## otherwise clean InP(111)A-2×2, reaction H2(g) + Cl* → H* + HCl(g) (exchange with a surface group; the molecule's H atom bonds to the surface group's Cl atom, and the rest of the molecule stays on the surface) at a surface In atom, with an H-terminated P neighbour, 1.80 nm² supercell
HSE06-D3(BJ)//r²SCAN+rVV10 results
remark: not checked against measurements; that state lies past the path's highest saddle
adsorption energy before reaction (negative if bound): -0.12 eV

## initially clean rutile GeO2(110) with 8.4 adsorbed HF molecules per nm², 1.07 nm² supercell
r²SCAN+rVV10 results
remark: sensitive to the slab's thickness
highest occupied energy level in the top half of the slab with respect to vacuum: -8.52 eV
conduction band edge of the slab's upper half on the absolute (vacuum) scale: -5.01 eV

## HfO2 (space group Pca21), Mg on Hf's site next to Si on Hf's site, charge -3, spin 1/2, about C1 symmetry
PBEsol on HSE06 geometries results
remark: the electron may be partly the host's own
total net spin on hafnium atoms: 0.07 electrons
total net spin on magnesium atoms: 0.00 electrons
total net spin on oxygen atoms: 0.37 electrons
total net spin on silicon atoms: 0.56 electrons

## cubic zinc-blende GaN with 33.3% of the cations substituted by Ca and 16.7% by Nb, zero external stress, random alloy modelled by one Ga24Ca16Nb8N48 SQS
r²SCAN+rVV10 results
remark: not checked against measurements
energy relative to the wurtzite phase: 44.8 meV per formula unit

## CCCHCHO(a) → CHCHCC(a) + O(a) on the Rh(100) facet
RPBE//rev-vdW-DF2 results
remark: not checked against measurements
ΔE of reaction with adsorbates at infinite separation: 0.00 eV

## polar orthorhombic ZrO2 (space group Pca2_1) with 12.5% of the cations replaced by V and 6.25% of the anions replaced by N, stress-free, single Zr28V4O60N4 special quasirandom structure, collective polarization reversal through the nonpolar tetragonal intermediate
PBEsol results
remark: not checked against measurements; the polar phase is strongly distorted; a more distorted form of the stress-free polar phase is lower
polarization switching barrier: 55.7 meV per formula unit
ΔE(reversed − initial), same dopant site occupancy: 32.7 meV per formula unit
c-axis spontaneous polarization, half the polarization change on switching: 38.6 μC/cm2

## amorphous SiO2 with 4.1 OH per nm², etch step (*O)Si(OH)3 + H2O(g) + H2O(g) → *OH + H2O(g) + Si(OH)4(g) (H2O breaking the last Si-O back bond, with a second H2O as the proton's relay; once the site has reacted with 1 H2O), at a site where one Si atom starts bonded to O at 1.61, O at 1.62, O at 1.63, O at 1.64 Å, 1.45 nm² cell
HSE06-D3(BJ)//r²SCAN+rVV10 results
remark: r2SCAN+rVV10 missed its lab check on barriers; a higher saddle may lie on the way; one patch of a glass that a learned potential made; one site of one small amorphous model; the surface is metastable, as it has a lower form
activation barrier relative to the adsorbed state: 1.91 eV
energy of the TS referenced to the separated reactants: 0.60 eV
reverse activation energy from the adsorbed products: 1.47 eV
maximum energy climb along the path through desorption, from any state to a later one: 2.15 eV

## H/Ge(100)-(2×1) with H-Ge-Ge-H dimers, etch step (*Ge)2(*GeH)Ge• + CF3I(g) → (*Ge)2(*GeH)GeI + CF3(g) (the dangling bond taking I from CF3I), cell area 1.28 nm²
r²SCAN+rVV10 results
remark: not checked against measurements
reactant adsorption energy (negative if bound): -0.49 eV
ΣE(isolated products) − ΣE(isolated reactants): -0.43 eV
reaction energy before product desorption (relative to isolated reactants): -0.56 eV
desorption energy E_des of the volatile product: 0.13 eV

## tantalum(III) nitride (space group P-62m), calcium substituting for tantalum, most stable of the symmetry-inequivalent sites
PBEsol on r²SCAN geometries results
remark: not checked against measurements; may not be converged with the cell's size
Ca impurity formation energy, referenced to bulk Ca and bulk Ta: 0.58 eV

## Si(001)-2×1 surface without adsorbates, band of the wag of NH2 bonded to Ge (mixed with the Ge-N stretch of NH2 bonded to Ge; one mode per cell) at the reacting site after the step NH3(g) → NH2* + H* (at neighbouring atoms of two dimers in one row (bare Ge and bare Ge)), 2.4 nm² surface cell
PBEsol results
remark: the product may have lower forms
vibrational frequency in the harmonic approximation: 658 cm^-1

## Ti adatom on Au(100)
r²SCAN+rVV10 results
remark: functionals disagree on its spin
nearest-neighbour distance to Au at the saddle point for the most facile hop: 2.50 Å
z_TS − z_top(clean) for the lowest-barrier hop: 1.75 Å
Bader charge at the transition state of the lowest-barrier hop: 1.16 e
abs(μ_spin) on the adatom (Hirshfeld, easiest-hop saddle): 1.99 μB

## amorphous In-Ga-Zn oxide (In:Ga:Zn = 3:2:1), Ga atom (bonded to 4 O; 2.80 Å from the defect) at an O vacancy holding one H (charge +1; as H on metal; the missing O was bonded to 1 In, 2 Ga and 1 Zn; nearest metals Ga at 1.8 Å, In at 2.0 Å, Ga at 2.6 Å, Zn at 3.1 Å and Ga at 3.2 Å)
HSE06 on r²SCAN geometries results
remark: such values missed their lab check; a learned potential made the glass
nuclear quadrupole coupling constant C_Q of ⁷¹Ga: 9.6 MHz

## sapphire (aluminum(III) oxide), zirconium–germanium defect pair (Zr(Al)–Ge(Al)), charge state +1, total spin 1/2, approximate point group C3
r²SCAN on HSE06 geometries results
remark: this charge is never the stable one
total net spin on aluminum atoms: 0.02 electrons
total net spin on germanium atoms: 0.37 electrons
total net spin on oxygen atoms: 0.56 electrons
total net spin on zirconium atoms: 0.06 electrons

## gas-phase dissociation AlMe2(iPr-amd)⁻ → AlMe(iPr-amd)⁻ + CH3, iPr-amd: N,N'-diisopropylacetamidinato
ωB97M-V//ωB97X-D3(BJ) results
remark: not checked against measurements; the ion is at best metastable; a dipole-bound anion wouldn't show in this basis
dissociation energy (T = 0 K): 2.68 eV

## reaction SiH3CH3* → CH3* + SiH3* on Si-terminated MnP-type RhSi(011) (axes b < a < c) precovered with 20.2 Rh per nm², supercell area of 1.58 nm²
RPBE//rev-vdW-DF2 results
remark: the path may rise further; only an estimate, as no saddle converged; further bonds break past the saddle
reverse activation barrier from the separately adsorbed products: 1.49 eV
transition-state energy relative to the gas-phase reactant: -0.44 eV

## gaseous AlMe2(NC4H8), name: dimethyl(pyrrolidino)aluminium
CCSD(T)//ωB97X-D3(BJ) results
vertical ionization potential: 8.18 eV

## amorphous GaZnO_x (Ga/Zn = 1/2), Zn atom (bonded to 4 O; 3.26 Å from the defect) at interstitial H (charge -1; as H on metal; nearest metals Ga at 1.7 Å, Zn at 1.7 Å, Ga at 2.6 Å, Zn at 2.9 Å and Zn at 3.3 Å)
HSE06 on r²SCAN geometries results
remark: such values missed their lab check; a learned potential made the glass; usually not the lowest form at this charge; the sign means little, as η is near 1
⁶⁷Zn NMR quadrupolar coupling parameter C_Q: -12.1 MHz

## wurtzite GaN with In on 8.33% of the cation sites, (0001) film at -2% biaxial strain, one quasi-random Ga44In4N48 cell, uniform polarization reversal through the layered hexagonal structure
r²SCAN+rVV10 results
saddle-point volume per cation site: 23.91 Å³
ratio of lattice constants c/a at the transition state: 1.779
theoretical bandgap energy (at the transition state): 2.14 eV

## SiH2I2/IrSi(011) (b < a < c setting, Si-terminated) with 8.9 Cl/nm² preadsorbed, supercell area of 1.57 nm²
rev-vdW-DF2 results
remark: this method missed its lab check on clean surfaces; it may split as it lands; an adsorbed state may be short-lived; it binds differently on the clean surface
change in adsorbate binding energy from the clean surface (positive = weakened, negative = strengthened): 0.32 eV

## pristine TiN (100) facet, Hf atom (bonded to 10 C and 2 Cl) of intact adsorbed HfCp2Cl2, surface concentration Γ = 0.86 nm⁻²
PBEsol ΔSCF on r²SCAN+rVV10 geometries results
remark: its lab check passed, but had no case like this; its calibration, in a metal, may not carry over; a charge-transfer final state, so the main line may lie higher; less sure for a transition metal in a compound
Hf 4f7/2 binding energy (referenced to the Fermi level, calibrated to one measured line): 15.63 eV

## adsorbed C on the (0001) surface of ferromagnetic Co, C coverage 2.1 atoms/nm², lowest-energy site
rev-vdW-DF2 results
ν_min(C) (lowest of 3 modes, fixed host): 479 cm^-1
middle of three vibrational eigenfrequencies with only the C atom free to move: 484 cm^-1
C local vibrational mode (LVM) frequency, highest of three, host frozen: 583 cm^-1

## the aqueous conversion of [Ti(C2H8O7P2)(OH)2(H2O)2]²⁺ (octahedral, singlet, ligand bound by 2 phosphoryl O, protonated at alcohol O and phosphoryl O ×4) to [Ti(C2H6O7P2)(H2O)5]²⁺ (pentagonal bipyramidal, singlet, ligand bound by 2 phosphoryl O, protonated at alcohol O and phosphoryl O ×2), balanced by liquid water; ligand, in any protonation state: 1-hydroxyethane-1,1-diphosphonate
LC-ωPBE-D3(BJ)/SMD//B3LYP-D4 with no outer waters results
remark: not checked against measurements
ΔG⦵ at 25 °C: 44.1 kJ/mol

## CH3N(CH3)CH2CHCH2 on the Ni/Si-terminated NiSi(010) surface (b < a < c setting)
rev-vdW-DF2 results
remark: this method missed its lab check
ΔE_ads (negative for stable adsorption): -2.88 eV
formation energy taking CH4(g), NH3(g) and H2(g) as reference states: 2.47 eV

## amorphous GaZnO_x (Ga/Zn = 5/1), 102 O atoms, defect-free quenched configuration #3
r²SCAN results
remark: not checked against measurements; a learned potential made the glass
mean initial-state 1s binding energy of the 3 O atoms bound to 2 Ga minus that of all O atoms: -0.47 eV
initial-state ΔBE(O 1s), avg. of the 32 atoms bonded to 2 Ga + 1 Zn vs. avg. of all O: -0.11 eV
initial-state ΔBE(O 1s), avg. of the 5 atoms bonded to 2 Ga + 2 Zn vs. avg. of all O: -0.09 eV
mean initial-state 1s binding energy of the 50 O atoms bound to 3 Ga minus that of all O atoms: 0.11 eV
initial-state ΔBE(O 1s), avg. of the 8 atoms bonded to 3 Ga + 1 Zn vs. avg. of all O: 0.19 eV

## layered hexagonal (held flat) AlN with Mg on 8.33% of the cation sites and Ge on 8.33% of the cation sites, stress-free, one quasi-random Al40Mg4Ge4N48 cell
r²SCAN+rVV10 results
remark: not checked against measurements
energy relative to the wurtzite phase: 224.3 meV per formula unit

## amorphous multicomponent oxide with In, Ga and Zn cations in a mole ratio of 2:1:3, O atom (bonded to 2 In, 1 Ga and 1 Zn; to 1 In, 1 Ga and 1 Zn without the defect; 3.48 Å from the defect) at interstitial H (charge +1; as a hydroxyl; nearest metals Ga at 2.2 Å, Zn at 2.4 Å, Zn at 2.6 Å, Ga at 2.9 Å and In at 2.9 Å)
LAK on r²SCAN geometries results
remark: such values missed their lab check; a learned potential made the glass
¹⁷O QCC (C_Q): -3.78 MHz

## the aqueous cleavage of the Si-Cl bond of Si(SiH3)3-Cl (a cluster model of silicon after a halogen's etch) by OH⁻, 3 further explicit waters, etchant at 1 mol/L, direct path with no adduct
LC-ωPBE-D3(BJ)/SMD//B3LYP-D4 results
remark: this method missed its lab check
overall free-energy barrier ΔG‡ (25 °C, largest climb from the reactants or any earlier minimum): 39.1 kJ/mol
lg(k/s⁻¹) per bond from Eyring theory at 25 °C and c(etchant) = 1 mol/L: 5.9

## amorphous InGaZnO4 with 6.9 OH per nm², band of the W-F stretch of F bonded to W (one mode per cell) at the reacting site after the step O-WF5* + H2O → O-WF4(OH)* + HF (earlier: WF6 binds at O-H and loses F as HF), 1.2 nm² cell
r²SCAN+rVV10 results
remark: one small patch, and a learned potential made the glass; the product may have lower forms
mean length of the bonds involved in the stretch: 1.911 Å
Cartesian spring constant between the bonded atoms along the internuclear axis: 17.8 eV/Å²

## monoclinic ZrO2 (space group P21/c), Mg on Zr's site next to N on O's site, charge +2, at a 3-fold site of O, C1 symmetry
RPBE at r²SCAN's lattice results
shortest N–O bond length at the defect: 1.325 Å

## amorphous In-Ga-Zn oxide (In:Ga:Zn = 10:1:1), O atom (bonded to 4 In; 2.93 Å from the defect) at an O vacancy holding one H (charge +1; as H on metal; the missing O was bonded to 4 In; nearest metals In at 2.1 Å, In at 2.1 Å, In at 2.5 Å, In at 2.9 Å and Zn at 3.7 Å)
r²SCAN results
remark: such values missed their lab check; a learned potential made the glass
¹⁷O QCC (C_Q): 2.39 MHz
EFG asymmetry parameter η: 0.19

## ordered In0.75Al0.25As (space group P-43m), palladium substituting for aluminum, chemically ordered alloy
HSE06 results
most positive thermodynamically stable charge state: 1 e
minimum stable charge state: -1 e

## wurtzite gallium mononitride, magnesium–lithium defect pair (Mg(Ga)–Li(Ga)), charge -1, spin 1, about Cs symmetry, nucleus: Li with 4 N at 1.93 to 2.27 Å, part of the defect, 2.19 Å from the atom with the most spin
PBEsol on HSE06 geometries results
⁷Li Fermi contact coupling A_iso: -5.68 MHz
axial component b of the ⁷Li hyperfine tensor (A∥ = A_iso + 2b): -1.00 MHz
C_Q(⁷Li): 0.26 MHz
site spin magnetisation (Voronoi-cell integration): 0.046 electrons